α-cristobalite SiO2(101) surface with 4.9 single silanol groups per nm², band of the Si-O stretch of OH bonded to Si (mixed with the bend of OH bonded to Si; motion of the slab's own bonds; the lower in wavenumber of 2 such; one mode per cell) at the reacting site after the step O-SiMe3* + SiH2Cl2 → O-SiH2Cl* + SiMe3Cl (earlier: SiMe3(NMe2) binds at O-H and loses NMe2 as HNMe2), supercell cross-section 1.6 nm²
functional: DFT-PBEsol
remark: not checked against measurements; the product may have lower forms; rough, from few k-points
infrared intensity (per cell, summed over both in-plane directions): 230 km/mol